hafnium zirconium oxide (HfZrO4) (Pc, #7) (-4.5% (001) biaxial strain, out-of-plane dimension fixed) was studied in BLYP, where its mean electron mass equals 1.04 electron masses.